First-principles data

Within HISS, monoclinic Cl₂Rb (No. 12) is found to have a theoretical E_gap of 5.09 eV.